Calculated properties

When the 121Sb Mössbauer spectrum of Ti2MnPdSb2 in R3m is calculated with r²SCAN, the mean isomer shift δ with respect to InSb is 2.43 mm/s.